First-principles data

- amorphous HfO2 with 6.7 OH/nm², reaction O-H* + Y(MeCp)3 → O-Y(MeCp)2* + MeCpH (Y(MeCp)3 = tris(methylcyclopentadienyl)yttrium), 1.19 nm² surface unit cell, gas-phase pressure of 10 Pa: transition-state theory on r²SCAN+rVV10 (remark: this method missed its lab check on sticking probabilities; a lower path may exist; crowded by its periodic images; one patch of a glass that a learned potential made) log10 of the site-normalized net reaction rate in s⁻¹ at 150 °C, with competing channels neglected 4.1, log10 of the site-normalized net reaction rate in s⁻¹ at 250 °C, with competing channels neglected 4.1, log10 of the site-normalized net reaction rate in s⁻¹ at 350 °C, with competing channels neglected 4.0, log10 of the site-normalized net reaction rate in s⁻¹ at 450 °C, with competing channels neglected 3.8